Calculated properties

Al2Ga6N7P (P3m1) / DFT-LDA / average DOS within approximately ±0.4 eV of the Fermi level: 0.052 states/eV per atom